First-principles data

amorphous Al2O3 with 7.2 F per nm², reaction Al* + 3 F* + 3 Sn(acac)2(g) → Al vacancy + Al(acac)3(g) + 3 SnF(acac)(g) at a top Al atom (originally bonded to 2 O and 2 F), 1.11 nm² cell by HSE06-D3(BJ)//r2SCAN+rVV10 (remark: r2SCAN+rVV10 missed its lab check on which materials etch; one patch of a glass that a learned potential made; the surface is metastable, as it has a lower form) → overall reaction energy per atom removed 1.35 eV
one adsorbed Al atom at an A-type step (square microfacet) of Al(111) with an alternating Al–Si step edge by transition-state theory on PBEsol with r2SCAN+rVV10's prefactor (remark: the same calculation in r2SCAN+rVV10 missed its lab check on barriers; the adatom is metastable, as it's lower once it enters or rearranges the surface; the added element's arrangement is assumed) → ledge-diffusion hop rate per path along the step bottom at 25 °C 320000 s⁻¹, ledge-diffusion hop rate per path along the step bottom at 100 °C 9.6e+06 s⁻¹, ledge-diffusion hop rate per path along the step bottom at 250 °C 4.6e+08 s⁻¹, ledge-diffusion hop rate per path along the step bottom at 400 °C 4e+09 s⁻¹